* amorphous InGaZnO4 with a low mass density of 5.24 g cm⁻³, O atom (bonded to 1 In and 2 Ga at 1.82 to 2.15 Å), pristine, quenched model 6: HSE06 on r2SCAN geometries (remark: such values missed their lab check; a learned potential made the glass) NQCC C_Q for ¹⁷O 5.78 MHz